We ran HSE06+D3 on PH2F3 (Cmcm, no. 63) (at 2 GPa) and found that its lowest Γ-point phonon frequency excluding acoustic modes (imaginary reported as negative) is -36.33 cm⁻¹.